Simulation summary

Ti$_{3}$Se$_{4}$ (P6$_{3}$/m, No. 176), $\mathrm{Te_{Se}}$ (4-fold site), 1-in-16 replacement by GFN1-xTB (tight binding) (remark: doubtful: it relaxed to a cell whose proportions differ from the given one's by over 8%) => DOS within ~0.4 eV of E$_{F}$ 2.354 states/eV per atom
InGaP$_{2}$ (P3m1, No. 156), $\mathrm{Zn_{In}}$ (site 3 of 3), 1-in-9 replacement by PBE => lattice parameter a 4.033 Å, unit cell dimension c 19.83 Å, average bond length at the dopant site (4 nearest neighbors) 2.378 Å, change in cell volume per atom -1.699 %
Ti2SiSn (Pmn21), (100) surface, 3.8 Å film by PBE => DOS within ~0.2 eV of E$_{F}$ 0.971 states/eV per atom
Ga$_{3}$P$_{2}$As (P3m1, No. 156), $\mathrm{Fe_{Ga}}$ (next to 4 P), 1-in-12 replacement by PBE (remark: doubtful) => substitution energy E$_{sub}$ 1.65 eV
Pb$_{2}$SnSe$_{2}$Te (C2/m, No. 12), $\mathrm{Na_{Sn}}$, 1-in-5 replacement by PET-MAD-S 1.6 (machine-learned potential) => substitution energy E$_{sub}$ -1.75 eV
ZnO (Immm), neutral O vacancy, under -1% of biaxial strain in the (110) plane, 32-atom cell by PBE0@PBE => theoretical widest gap in the density of states around E$_{F}$ 2.736 eV, theoretical occupied-unoccupied gap 2.736 eV; vs measured: undoped ZnO (phase not stated): band gap 3.25 eV (nominal ZnOx contact layer)
InAl$_{3}$O$_{6}$ (R3, No. 146), $\mathrm{Cd_{Al}}$ (site 2 of 3), 1-in-12 replacement by PBEsol => lattice parameter a 5.007 Å, unit cell dimension c 13.56 Å, average bond length at the dopant site (6 nearest neighbors) 2.202 Å, change in cell volume per atom 3.616 %
RuNiAgAl2 (I4mm), Ir substituting for Ru, 1 in 5 by PBE => DOS within ~0.4 eV of E$_{F}$ 0.449 states/eV per atom
ZnAl(11$\bar{2}$0) surface (R$\bar{3}$m, No. 166), film thickness 7.2 Å by PBE (remark: doubtful: the k-mesh, or the interpolation on it, may be too coarse) => DOS within ~0.2 eV of E$_{F}$ 0.411 states/eV per atom
Mo$_{3}$W$_{3}$CoIr (R3, No. 146) by PBE => net magnetic moment μ 0.20 μB/atom
NiAs-type TiS(10$\bar{1}$0) surface, film thickness 5.5 Å by PBE => theoretical E$_{gap}$ 0.00 eV
Al$_{2}$BAs$_{3}$ (P3m1, No. 156), $\mathrm{Te_{As}}$ (next to 1 B), 1-in-12 replacement by PBEsol => lattice parameter a 3.833 Å, unit cell dimension c 9.551 Å, mean separation between the doped site and its nearest neighbour (NN) 2.295 Å, change in cell volume per atom 2.123 %
MoSi2-type Zr$_{2}$Pd(100) surface, film thickness 8.3 Å by PBEsol => DOS within ~0.2 eV of E$_{F}$ 1.067 states/eV per atom
RbKAs2F12 (P-1) by r2SCAN => theoretical widest gap in the density of states around E$_{F}$ 6.253 eV, theoretical occupied-unoccupied gap 6.253 eV
Ta$_{2}$O$_{5}$(010) surface (Cmmm, No. 65), film thickness 13.0 Å by PBE => ionization energy 5.53 eV
Pb$_{2}$SSe(100) surface (P4/nmm, No. 129), film thickness 6.4 Å by r2SCAN => avg. NN distance r$_{NN}$ 2.699 Å, distance between the top and bottom atomic planes of the slab 4.229 Å, shortest interatomic contact 2.507 Å
Ca$_{2}$Mg$_{2}$CdO$_{5}$ (Immm, No. 71) by PBE (remark: doubtful: it includes the strain energy of another functional's geometry) => formation enthalpy -2.39 eV per atom
Pt$_{4}$SiGe$_{3}$ (Pm, No. 6) by PBE => DOS within ~0.4 eV of E$_{F}$ 0.261 states/eV per atom
3R-Ta2CS2 (R-3m), sheet, 2 layers by PBE => vacuum work function 5.47 eV
ScInO$_{3}$(0001) surface (R$\bar{3}$, No. 148), film thickness 4.8 Å by PBE => ionization energy 5.37 eV
SrAgAs (P6$_{3}$/mmc, No. 194) by PET-OMat-S (machine-learned potential) => formation enthalpy -0.79 eV per atom
Pb$_{2}$Sn$_{4}$Se$_{3}$Te$_{3}$ (P2/m, No. 10), $\mathrm{Bi_{Sn}}$ (site 2 of 2), 1-in-8 replacement by PBEsol => substitution energy E$_{sub}$ 0.63 eV
HfSn$_{2}$SiO$_{8}$ (C2/m, No. 12), $\mathrm{Al_{Sn}}$, 1-in-6 replacement by PBE => substitution energy E$_{sub}$ -2.01 eV
Sc$_{2}$InAl$_{2}$N$_{5}$ (R$\bar{3}$m, No. 166) by PBEsol => average high-frequency dielectric constant 7.957, polarization-averaged long-wavelength refractive index 2.821
Au$_{3}$AgIn(11$\bar{2}$0) surface (P3m1, No. 156), film thickness 6.9 Å by r2SCAN (remark: doubtful: it includes the strain energy of another functional's geometry) => surface formation energy 0.81 J/m²
HfSnO$_{4}$(010) surface (Cmmm, No. 65), film thickness 10.2 Å by PBEsol => ionization energy 7.00 eV
K$_{5}$Sr$_{2}$Sb$_{3}$ (I4/mmm, No. 139) by PET-MAD-S 1.6 (machine-learned potential) => Hill shear modulus 10.92 GPa, VRH-averaged elastic modulus E 27.12 GPa, elastic tensor component C$_{11}$ 33.15 GPa, elastic tensor component C$_{12}$ 11.50 GPa, elastic tensor component C$_{13}$ 10.24 GPa, elastic tensor component C$_{33}$ 28.10 GPa
beta-Ge$_{3}$N$_{4}$(0001) surface, film thickness 7.8 Å by PBE => electron affinity χ 5.31 eV
TiSi (Cmmm), (100) surface, 7.2 Å film by PBEsol => vacuum work function 4.05 eV
KNa (Pm$\bar{3}$m, No. 221) by WC => DOS within ~0.4 eV of E$_{F}$ 0.590 states/eV per atom
Fe$_{6}$PtNi (P4/mmm, No. 123), neutral $\mathrm{Vac_{Ni}}$, vs. pure elements, 32 atoms/cell by SevenNet-l3i5 (machine-learned potential) (remark: doubtful: it relaxed to a cell whose proportions differ from the given one's by over 8%) => defect formation energy 1.74 eV
LiMg$_{2}$(10$\bar{1}$0) surface (P$\bar{3}$m1, No. 164), film thickness 8.2 Å by PET-OMAD-S (machine-learned potential) => surface formation energy 0.60 J/m²